Computed values

compound, symmetry, system, theory, remark, result
TaCrGe, -, "(10-10) film, about 12 Å thick (on the ordered crystal's own axes)", DFT-HSE06, -, density of states within about 0.2 eV of the Fermi level 0.301 states/eV per atom; spin polarisation near the Fermi level -34.34 %; largest spin moment on one atom 3.010 μB
(001) CaRhSn2 surface, "Cmcm, #63", 14.9 Å thick film, DFT (LDA), doubtful, density of states within about 0.2 eV of the Fermi level 0.457 states/eV per atom
In6ReSe7, "P1, #1", mid pair, DFT-HSE06, -, calculated widest gap near the Fermi level 0.760 eV; calculated gap between filled and empty levels 0.760 eV
Ti4Ru5Sn, "P4/mmm, #123", -, MACE-MPA-0 (machine-learned potential), -, volume 15.0 Å³ per atom
HfGeN2O, "Cc, #9", -, DFT-r2SCAN, -, shortest distance between two atoms 1.763 Å
In5AlAs3Sb3, Amm2, -, DFT-r2SCAN, -, density of states within about 0.4 eV of the Fermi level 0.385 states/eV per atom
CrRh4, I4/m, -, SevenNet-l3i5 (machine-learned potential), -, volume 13.9 Å³ per atom
Zr5Pb3Te, P63/mcm, "neutral Zr vacancy (7-fold site), 36-atom cell, from the pure elements", rev-vdW-DF2, doubtful: it includes the strain energy of another functional's geometry, defect formation energy 1.00 eV